Calculated properties

Task: estimate the DFT (r2SCAN) result for monoclinic AlGaS2Se (space group Cm, No. 8).
Answer: volume 22.9 Å³ per atom

Q: What does DFT (PBEsol) give for Be2Cd2Se3Te (space group C2)?
A: The hole mass (harmonic mean over directions) is 0.264 m_e, the shear modulus (Hill average) is 27.27 GPa, the Young's modulus (Hill average) is 71.05 GPa, the Poisson's ratio (Hill average) is 0.303 and the longitudinal speed of sound in a polycrystal is 4.201 km/s.